Simulation summary

crystal & space group & system & method & remark & result \\
\hline
SrAg3Ge & P4/nmm & - & r2SCAN meta-GGA & - & Ge quadrupolar coupling magnitude 21.7 MHz; highest-frequency Ge NQR line 3.62 MHz \\
InPtNi2 & I4/mmm & - & r2SCAN meta-GGA & - & bare Drude plasma energy 4.50 eV; unscreened plasma energy (minimum over polarisation directions) 3.94 eV; quasi-static Q_LSPR (−ε1/ε2) at 633 nm 0.48; solar energy absorption of an opaque layer 36 %; daylight transmission at 10 nm thickness 28 %; energy width ΔE of the hyperbolic window 0.00 eV \\
GaMg & I4_1/a & - & r2SCAN meta-GGA & - & interband contribution to ε2 at 0.5 eV 66; interband contribution to ε2 at 0.75 eV 65; interband contribution to ε2 at 1 eV 58; interband contribution to ε2 at 1.25 eV 48; interband contribution to ε2 at 1.5 eV 50; interband contribution to ε2 at 2 eV 42 \\
Al2Zr2Y & P4/mbm & - & r2SCAN meta-GGA & - & mean atomic volume 22.0 Å3/atom \\
Ir3RhCa2Sb4 & P-4m2 & - & r2SCAN meta-GGA & metallic, and in good metals electrons carry most of the heat & bulk-to-shear modulus ratio 4.56; longitudinal sound velocity 4.02 km s⁻¹; transverse wave speed cT 1.66 km s⁻¹; average sound velocity 1.88 km s⁻¹; TD 201 K; amorphous limit of the lattice thermal conductivity 0.53 W/m-K \\
IrRh2CoO8 & P2/m & - & r²SCAN+U & - & d ln M/d ln V 10.6; bulk modulus (K) 242 GPa \\
ordered RaBr0.5Cl1.5 & P-4m2 & - & r2SCAN meta-GGA & - & r2SCAN gap without SOC 5.42 eV \\
double perovskite TaLa2LiO6 & - & - & r2SCAN meta-GGA & - & elastic constant C44 83.4 GPa; elastic constant C55 70.8 GPa; elastic constant C66 48.4 GPa; elastic constant C15 3.0 GPa; elastic constant C25 -5.7 GPa; elastic constant C35 -4.3 GPa \\
(NH4)2ReI6 & P4/mnc & - & r²SCAN+rVV10 shifted to the HSE06 gap & - & computed energy difference ΔE (absorption onset minus band gap) 0.08 eV; optical absorption edge at 10 μm⁻¹ (direct transitions only) 2.54 eV; absorption coefficient at 589 nm from direct transitions 0.00 per μm; ideal solar cell efficiency for a 0.5 μm thick absorber with direct absorption only 16.9 % \\
Al3Pt4Hf & R-3m & - & r2SCAN meta-GGA & - & spectral position of the reflectivity minimum 400 nm; dip reflectance 37 % \\
VUCsO6 & P2_1/c & - & r2SCAN meta-GGA & - & E(VB) − E(VB−1) 0.00 eV \\
PdIr2Sc4 & R-3m & - & r2SCAN meta-GGA & - & interband contribution to ε2 at 0.5 eV 28; interband contribution to ε2 at 0.75 eV 22; interband contribution to ε2 at 1 eV 26; interband contribution to ε2 at 1.25 eV 20; interband contribution to ε2 at 1.5 eV 24; interband contribution to ε2 at 2 eV 19 \\
UNaK2Te4 & P2/m & - & r²SCAN+rVV10 & - & occupied Te 5s band centre relative to the VBM -9.85 eV; n(Te 5p) per atom summed over filled states 4.7; occupied Te 5p band centre relative to the VBM -1.38 eV \\
Zn3AsAt3 & Pm & - & r²SCAN+SOC & - & valence-band spin splitting 7 meV; VB spin-splitting coefficient α 0.47 eV Å; conduction-band spin splitting 22 meV; SOC-induced spin-splitting parameter α (conduction band) 0.95 eV Å \\
Hg2RaF8 & I422 & - & r2SCAN meta-GGA & - & Hg spin moment magnitude (with SOC) 0.33 μB; F spin moment magnitude (with SOC) 0.16 μB \\
CrInK2Br6 & P2_1/c & - & r²SCAN+U+rVV10 & - & Cr–Br nearest-neighbor distance 2.54 Å; In–Br nearest-neighbor distance 3.03 Å; K–Br nearest-neighbor distance 3.27 Å \\
Sn3Cu2Ca2 & Cmcm & - & r2SCAN meta-GGA & - & mean atomic volume 23.1 Å3/atom \\
YAgZnGa2 & I-4m2 & - & r2SCAN meta-GGA & - & N(EF) 0.33 per eV per atom \\
Sn2CeLi & Cmcm & Mössbauer hyperfine parameters of 119Sn & r2SCAN meta-GGA & - & average isomer shift relative to CaSnO3 or SnO2 1.99 mm/s \\
SnMnMgF6 & P312 & - & r²SCAN+U & - & effective mass of electrons in the (001) plane 0.72 m0; conduction-band effective mass along c 0.64 m0 \\
ZnPd2RhSc4 & R-3m & - & r2SCAN meta-GGA & - & modulus of rigidity (G) 43.6 GPa; modulus of elasticity in tension 116 GPa; ν 0.33; ρ 6.58 g/cm³; bulk modulus (K) 114 GPa; A^U 0.02 \\
BaSrHgSn & F-43m & - & r²SCAN shifted to the HSE06 gap+SOC & - & absorption coefficient at 589 nm from direct transitions 64 per μm; ideal solar cell efficiency for a 0.5 μm thick absorber with direct absorption only 2.4 % \\
C6H10N4O6 & C2/c & - & r²SCAN+rVV10 & - & conduction-band effective mass 20.00 m0 \\
Ga2Ag2La & I4/mmm & - & r2SCAN meta-GGA & - & modulus of rigidity (G) 33.7 GPa; modulus of elasticity in tension 89.1 GPa; ν 0.32; ρ 7.79 g/cm³; bulk modulus (K) 83.0 GPa; A^U 0.57 \\
Zr3Ti2Ir3 & P63/mcm & - & r2SCAN meta-GGA & - & Ti–Ti nearest-neighbor distance 2.64 Å; Zr–Ir nearest-neighbor distance 2.74 Å \\
UCe6S12 & R-3 & - & r²SCAN+rVV10 & - & on-site magnetic moment m_Ce 0.83 μB; on-site magnetic moment m_U 1.29 μB \\
Au7Pd2 & P-31m & - & r2SCAN meta-GGA & - & DOS at the Fermi level (SOC included) 0.32 per eV per atom \\
Ca2HfSnO6 & P21/c & - & r2SCAN meta-GGA & - & B0 169 GPa \\
Ba3B2Se6 & C2/m & - & r²SCAN+rVV10 & - & E(VB) − E(VB−1) 0.11 eV \\
PtCo4 & I4/m & - & r2SCAN meta-GGA & - & DOS at the Fermi level (SOC included) 0.93 per eV per atom; cohesive energy per atom with spin-orbit coupling (SOC) 4.77 eV per atom \\
ScRhGa & P-62m & - & r2SCAN meta-GGA & - & PDOS(EF) of scandium 3d orbitals per eV per atom of Sc 0.66; PDOS(EF) of rhodium 4d orbitals per eV per atom of Rh 0.38; PDOS(EF) of gallium 4s orbitals per eV per atom of Ga 0.036; PDOS(EF) of gallium 4p orbitals per eV per atom of Ga 0.55 \\
CoMgF5 & P2_1/c & - & r²SCAN+U & - & mean Co spin moment together with the spin it induces in its surroundings 4 μB \\